First-principles data

Zr2Fe3Ga (space group #194); GGA-PBE; volume per atom: 14.9 Å³/atom
Li2VCo3O8 (space group #160); PET-OMat-S (machine-learned potential); lowest q = 0 optical phonon frequency ν_opt (minus sign if imaginary): 191.4 cm-1
Ga5AlN4P2 (space group #156), -1.5% biaxial strain in the (0001) plane; GGA-PBE; near-Fermi-level density of states (DOS, window half-width ≈ 0.4 eV): 0.076 states/eV per atom; total energy per atom referenced to zero strain: 5.514 meV atom⁻¹; mean in-plane stress σ_∥ (positive = tensile): -4.004 GPa
Ga2LuAlO6 (space group #146), +1% uniaxial strain along [0001]; RPBE; theoretical electronic band gap: 3.35 eV
CoAgSi2 (space group #31), at 6 GPa; GGA-PBEsol; volume per atom: 13.2 Å³/atom
InGa5Se4S2 (space group #8), +1.2% biaxial strain in the (100) plane; PBE+D3(BJ); volume per atom: 24.6 Å³/atom
CuAu-ordered Ga0.5Al0.5N, -1% uniaxial strain along [001]; GW (G₀W₀@PBE); theoretical min. direct gap: 4.353 eV
TiIn (space group P4/mmm); GGA-PBEsol; C13: 81.37 GPa; C33: 157.8 GPa; C44: 90.30 GPa; Poisson's ratio (Voigt–Reuss–Hill average): 0.261; v_L (polycrystal): 5.117 km/s; transverse wave speed c_T in a polycrystalline solid: 2.911 km/s
ordered Ga0.5Al1.5S3 (space group #146); RPBE (remark: doubtful: it includes the strain energy of another functional's geometry); ΔE_f: -0.81 eV per atom
Ta3W2N5 (space group #38), on the lattice of Ta3Nb2N5; GGA-PBEsol; near-Fermi-level density of states (DOS, window half-width ≈ 0.2 eV): 0.366 states/eV per atom
ordered Sn0.25Si0.75 (space group #160); GGA-PBEsol (remark: without LO-TO splitting); ω_max(Γ): 470 cm-1
Sc4In3YN8 (space group #6), -0.8% biaxial strain in the (001) plane; HSE; theoretical electronic band gap: 1.99 eV
Sb2Os2O7 (space group Fd-3m); HSE; theoretical electronic band gap: 0.33 eV
chalcopyrite zinc tin diarsenide; HSE; theoretical min. direct gap: 0.735 eV; vs experiment: band gap = 0.73 eV (chalcopyrite, at Γ)
Ge7Si (space group Amm2); PET-OMAD-S (machine-learned potential); lowest q = 0 optical phonon frequency ν_opt (minus sign if imaginary): 57.45 cm-1
Fe3Ni3C2 (space group #5); r²SCAN (remark: doubtful: it includes the strain energy of another functional's geometry); ΔE_f: 0.12 eV per atom
ZrCo6Ge6 (space group #191), +6.75% shear strain between [0001] and [1-100]; PW91; near-Fermi-level density of states (DOS, window half-width ≈ 0.4 eV): 0.764 states/eV per atom
zinc-blende gallium monoarsenide (space group #216); PBE+D3(BJ); ΔE_f: -0.31 eV per atom; vs experiment: formation enthalpy = -17 kcal/mol (298 K)
Mn2Fe3Ni7 (space group Fmmm), +1% biaxial strain in the (001) plane; GGA-PBEsol; magnetic moment: 1.47 μB per atom
monoclinic lanthanum orthotantalate; MS2; theoretical electronic band gap: 3.66 eV
Sn3N4 (tritin tetranitride) (space group #220); rVV10 (remark: doubtful: it includes the strain energy of another functional's geometry); ΔE_f: 0.28 eV per atom
λ-Fe2W, +3.6% shear strain between [0001] and [1-100]; GGA-PBEsol (remark: doubtful); near-Fermi-level density of states (DOS, window half-width ≈ 0.4 eV): 1.167 states/eV per atom; spin polarisation of the electronic states near the Fermi level: 6.44 %; largest local spin magnetic moment μ_spin: 1.031 μB; total energy per atom referenced to zero strain: 6.299 meV atom⁻¹; shear component of the stress tensor: 4.708 GPa
RbI (rubidium iodide) (space group #221), on the lattice of CsI; GGA-PBE; effective mass of electrons: 0.31 m₀; vs experiment: unstrained RbI (Fm-3m): electron mass = 0.72 m_e (polaron mass, low temperature, cyclotron resonance)
Ag2InAlO4 (space group #187); GGA-PBE; theoretical electronic band gap: 0.53 eV